We ran DFT-PBEsol on TaNbInB (P-3m1) and found that its B0 is 164 GPa. We ran DFT-PBEsol on cubic ZnPd2Cd (Fm-3m) and found that its lowest zone-center optical phonon frequency (negative if imaginary) is 127.7 cm-1. We ran PBEsol+U on a two-dimensional structure of lanthanum iodide and found that its E_vac − E_CBM is 3.8 eV. When SnGe2SeTe2 (P-3m1) (+1% biaxial strain in the (11-20) plane) is calculated with DFT-PBEsol, the DOS within ~0.2 eV of EF is 0.034 states/eV per atom, the E_strained − E_unstrained is 1.726 meV/atom and the mean in-plane stress (negative in compression) is 1.132 GPa. When HfTiPd4 (P42/mmc) is calculated with PET-OMat-S (machine-learned potential), the V/N is 16 Å³/atom. When rhombohedral PbSrCl6 (R-3m) is calculated with r²SCAN+D3(BJ), the me* is 0.33 m₀. We ran LDA+SOC on tetragonal Mo5Nb3 (P4/mmm) and found that its V/N is 16 Å³/atom. When Mn5P3 (I4/mcm) is calculated with DFT-PBEsol, the C13 is 142.5 GPa, the C33 is 206.7 GPa, the C44 is 92.63 GPa, the highest spin magnetic moment among all atomic sites is 1.762 Bohr magnetons, the Hill-averaged Poisson ratio is 0.314 and the longitudinal acoustic velocity (polycrystalline average) is 5.737 km/s.